Simulation summary

tetragonal Ba2In5Ga3 in P-4m2; r2SCAN meta-GGA; C11: 64.7 GPa; C12: 35.6 GPa; C13: 29.8 GPa; C33: 80.1 GPa; C44: 23.1 GPa; C66: 28.3 GPa
monoclinic GeN4H10F6 in P21/c; r2SCAN+rVV10; C44: 20.7 GPa; C55: 24.7 GPa; C66: 17.6 GPa; C15: -10.0 GPa; C25: -0.9 GPa; C35: -2.7 GPa
trigonal Li3Nb6O11 in P-3m1; r2SCAN meta-GGA; C11: 274 GPa; C12: 95.0 GPa; C13: 63.3 GPa; C33: 167 GPa; C44: 46.3 GPa; C14: 0.6 GPa
tetragonal SrIrAl in P4/nmm; r2SCAN meta-GGA; C11: 121 GPa; C12: 35.7 GPa; C13: 43.7 GPa; C33: 54.4 GPa; C44: 35.9 GPa; C66: 23.5 GPa
triclinic BaB2Te2S6 in P-1; r2SCAN+rVV10; C24: 1.1 GPa; C25: 1.8 GPa; C26: -2.6 GPa; C34: -11.2 GPa; C35: 4.3 GPa; C36: 2.6 GPa
MgAlF5 in Immm; r2SCAN meta-GGA; C11: 258 GPa; C12: 57.1 GPa; C13: 32.9 GPa; C22: 180 GPa; C23: 23.2 GPa; C33: 347 GPa
La3NbO4Se2F2 in Pnma; r2SCAN meta-GGA; C11: 172 GPa; C12: 72.3 GPa; C13: 62.3 GPa; C22: 218 GPa; C23: 70.0 GPa; C33: 142 GPa
monoclinic PdCuZn4 in C2/m; r2SCAN meta-GGA; C44: 83.9 GPa; C55: 45.1 GPa; C66: 81.8 GPa; C15: -9.9 GPa; C25: 0.3 GPa; C35: 8.8 GPa